Simulation summary

We ran harmonic transition-state theory on RPBE//rev-vdW-DF2 on the dissociation of adsorbed (CH3)3CNH2 into adsorbed CH3C(CH2)(CH3)NH2 and H on CH2CHCHCH2-precovered Ru(0001) (2.0 CH2CHCHCH2 per nm²) (supercell area of 1.02 nm²) (remark: any barrier to entering the layer is left out; may be too fast, as any rise to the separated fragments isn't counted) and found that its log10 of the reaction probability per collision from the gas (300 °C, if the layer doesn't block it) is -15.5.

We ran HSE on In on the Sb site in orthorhombic diantimony trisulfide (at the 4c position, 5 × S at ⟨d⟩ = 2.70 Å, Δμ = 0 for every species exchanged, relative to its elemental phase) (remark: not checked against measurements) and found that its formation energy with Fermi level in mid gap is -0.50 eV, its most stable charge with Fermi level in mid gap is 0.00 e, its formation energy with Fermi level at valence band top (charge 0) is -0.50 eV and its formation energy with Fermi level at valence band top (charge -2) is 2.46 eV.

When an O atom (of a hydroxyl; neighbours Zn at 2.04 Å (which has 4 O), Zn at 2.05 Å (4 O), Zn at 2.12 Å (4 O); H at 0.979 Å; 0.98 Å from the defect) at interstitial H (charge +1; as a hydroxyl; nearest metals Zn at 2.3 Å, Zn at 2.4 Å, Ga at 2.5 Å, Zn at 2.5 Å and Zn at 2.5 Å) in a-GaZnO (Ga:Zn = 1:2) is calculated with LAK ΔSCF on r2SCAN geometries (remark: a learned potential made the glass; without the cell's charged background, about 0.2 eV higher per unit of positive charge), the core-level O 1s binding-energy shift (relative to its element's mean in the defect-free film) is 1.75 eV.

We ran LC-ωPBE-D3(BJ)/SMD//B3LYP-D4 on the aqueous cleavage of the Hf-O bond of HfF3-OHf(OH)3 (a cluster model of HfO2) by OH⁻ (3 further explicit waters, etchant at 1 mol/L, hydrolysis) (remark: this method missed its lab check; the metal has fewer neighbors than in many solids, so may react far more easily than its film; the metal may hold too few waters; ωB97M-V's barriers on metals are below measured ones; forms with a further bridge, which can be much lower, were left out) and found that its Gibbs energy barrier at 25 °C (largest rise from the reactants or any minimum reached first) is 69.7 kJ/mol and its log10 of the Eyring rate per bond in s⁻¹ (25 °C, 1 mol/L of etchant) is 0.6.